First-principles data

- Y$_{2}$Au$_{4}$CdIn [P4/mmm]: r2SCAN real relative permittivity (n² − k²) at 633 nm -15, dielectric loss factor ε″ at 633 nm wavelength 10
- La$_{3}$Ta$_{2}$P$_{2}$N$_{4}$ [I4/mmm]: r2SCAN real relative permittivity (n² − k²) at 633 nm 14, dielectric loss factor ε″ at 633 nm wavelength 8.0
- SrPd3In3 [P63/m]: r2SCAN real relative permittivity (n² − k²) at 633 nm -12, dielectric loss factor ε″ at 633 nm wavelength 16
- MgIr$_{4}$B$_{4}$ [P4$_{2}$/nmc]: r2SCAN real relative permittivity (n² − k²) at 633 nm 9.8, dielectric loss factor ε″ at 633 nm wavelength 19
- Zr3Nb2Ge3 [P63/mcm]: r2SCAN real relative permittivity (n² − k²) at 633 nm 3.8, dielectric loss factor ε″ at 633 nm wavelength 23
- Y2Pt3AuGe4 [P-4m2]: r2SCAN real relative permittivity (n² − k²) at 633 nm -3.2, dielectric loss factor ε″ at 633 nm wavelength 13
- Nb$_{4}$SnC$_{2}$Se [P$\bar{6}$m2]: r2SCAN real relative permittivity (n² − k²) at 633 nm -4.7, dielectric loss factor ε″ at 633 nm wavelength 18
- BaLa3Al2 [Pmc21]: r2SCAN real relative permittivity (n² − k²) at 633 nm -3.7, dielectric loss factor ε″ at 633 nm wavelength 23
- Mn$_{2}$FeRh$_{3}$ [P4/mmm]: r2SCAN real relative permittivity (n² − k²) at 633 nm 3.7, dielectric loss factor ε″ at 633 nm wavelength 26
- ScTi2Ta [P4/mmm]: r2SCAN real relative permittivity (n² − k²) at 633 nm 1.3, dielectric loss factor ε″ at 633 nm wavelength 18
- Hf6MnIr5 [Immm]: r2SCAN real relative permittivity (n² − k²) at 633 nm -0.52, dielectric loss factor ε″ at 633 nm wavelength 16
- Au$_{2}$Zn$_{7}$ [P$\bar{3}$m1]: r2SCAN real relative permittivity (n² − k²) at 633 nm -21, dielectric loss factor ε″ at 633 nm wavelength 28
- Ca$_{2}$AuZn$_{3}$ [Fmmm]: r2SCAN real relative permittivity (n² − k²) at 633 nm -14, dielectric loss factor ε″ at 633 nm wavelength 8.3
- Sr$_{2}$Ag$_{4}$In$_{3}$Al [P$\bar{4}$m2]: r2SCAN real relative permittivity (n² − k²) at 633 nm -15, dielectric loss factor ε″ at 633 nm wavelength 10
- Sc$_{4}$Al$_{3}$Si [Pmm2]: r2SCAN real relative permittivity (n² − k²) at 633 nm 0.29, dielectric loss factor ε″ at 633 nm wavelength 13
- Fe$_{5}$IrPt$_{2}$ [I4/mmm]: r2SCAN real relative permittivity (n² − k²) at 633 nm -1.6, dielectric loss factor ε″ at 633 nm wavelength 22